With r2SCAN+rVV10, we obtain for a HgZn3Sb8(013) slab [P21] (remark: may be polar) a surface energy per unit area of 0.51 J/m^2.